Q: What does r2SCAN, for the best-conducting or the mean polarisation give for BaRh2B2 (I4/mmm) (remark: above a zero of ε1 at 1.28 eV that is too damped to count)?
A: The energy of the lowest plasmon for the best-conducting or the mean polarisation is 12.09 eV.

Task: estimate the r2SCAN, for the best-conducting or the mean polarisation result for trigonal CuThCl (P3̄m1) (remark: above a zero of ε1 at 1.48 eV that is too damped to count).
Answer: energy of the lowest plasmon for the best-conducting or the mean polarisation 11.32 eV